DFT (r2SCAN) gives HgS2O7 (P21/c) an elastic constant (C11) of 35.5 GPa, an elastic constant (C12) of 17.5 GPa, an elastic constant (C13) of 14.5 GPa, an elastic constant (C22) of 40.3 GPa, an elastic constant (C23) of 13.5 GPa and an elastic constant (C33) of 33.1 GPa.
DFT (r2SCAN) predicts that InAl(BO3)2 (R-3, No. 148) has a distance to the next valence band of 0.00 eV.
DFT (r2SCAN) gives KLaO2 (R-3m, No. 166) a hydrostatic bulk modulus of 67.7 GPa.
r2SCAN+U+rVV10 gives BiFe2I8 (Cm, No. 8) a volume of 40.6 Å³/atom.
DFT (r2SCAN) gives Sc6HfZr2 (C2/m, No. 12) a resistivity times mean free path along worst axis of 24.6 ×10⁻¹⁶ Ω m² and a spin polarisation of current of 0.0 %.
r2SCAN+rVV10 gives C12H14Cl4CuF2N2 (P21/c, No. 14) an electron mass within layers of 2.1 m_e, an electron density of states mass of 6.3 m_e, an effective density of conduction states at 300 K of 4e+20 per cm³, a distance to the next conduction band of its spin of 0.00 eV, a distance to the conduction bottom of the other spin of 2.49 eV and a hole mass of 1.7 m_e.
DFT (r2SCAN) predicts that Pd7CuSb2 (I4/mmm) has an electrons per atom (filled shells, Pd 4d) of 9.4, a band centre from the Fermi level (filled shells, Pd 4d) of -2.92 eV, an electrons per atom (filled shells, Cu 3d) of 9.8, a band centre from the Fermi level (filled shells, Cu 3d) of -1.96 eV, an electrons per atom (filled shells, Sb 5s) of 1.6 and a band centre from the Fermi level (filled shells, Sb 5s) of -10.20 eV.
DFT (r2SCAN) predicts that Sc4Rh3Ir (I4/mmm, No. 139) has a plasma frequency of 3.91 eV, a rms Fermi velocity of 5.77 ×10⁵ m/s, a resistivity times mean free path of 20.1 ×10⁻¹⁶ Ω m², a lowest plasma frequency of 3.90 eV, a highest plasma frequency of 3.92 eV and a resistivity times mean free path along best axis of 19.7 ×10⁻¹⁶ Ω m².